Calculations on Fe9In2GeC3 (space group P-3m1) with RPBE (remark: doubtful: it includes the strain energy of another functional's geometry) yield a Fe3InC–Fe3GeC mixing energy (Pm-3m endmembers as reference) of 1.092 meV per atom.